- gas-phase reaction BEt3 + H2O → BEt2(OH) + C2H6: ωB97M-V//PBE0-D3(BJ) ΔrH(298 K) -133.3 kJ mol⁻¹, G(products) − G(reactants) at 298 K and 1 bar -136 kJ mol⁻¹, G(products) − G(reactants) at 500 K and 1 bar -138 kJ mol⁻¹, G(products) − G(reactants) at 700 K and 1 bar -139 kJ mol⁻¹